DFT results

[GGA-PBEsol] orthorhombic TaTiC2 in Pmm2: E_f = -0.20 eV atom⁻¹
[SCAN] trigonal MgGeN2 in P3m1 (remark: doubtful: it includes the strain energy of another functional's geometry): E_f = -0.49 eV atom⁻¹
[PET-OMat-S (machine-learned potential)] orthorhombic ordered AlP0.25As0.75 in Pmm2: E_f = -0.51 eV atom⁻¹
[PBE+D3(BJ)] In3AlO6 in R3 (remark: doubtful: it includes the strain energy of another functional's geometry): E_f = -1.95 eV atom⁻¹
[revPBE] MgCdCo4O8 in F-43m (remark: doubtful: it includes the strain energy of another functional's geometry): E_f = -1.11 eV atom⁻¹
[LDA+SOC] trigonal Al3P2Sb in P3m1 (remark: doubtful: it includes the strain energy of another functional's geometry): E_f = -0.37 eV atom⁻¹
[PET-OMat-S (machine-learned potential)] rhombohedral Ti2TaN3 in R32: E_f = -1.42 eV atom⁻¹
[GGA-PBEsol] Al2PSb in R-3m: E_f = -0.17 eV atom⁻¹